DFT results

compound; method; remark; segregation energy relative to the most stable site in bulk Rh (negative = favourable) [eV]
Sn migration along the Σ5 (310)[001] symmetric tilt grain boundary in fcc Rh; r2SCAN; this method missed its lab check; -0.52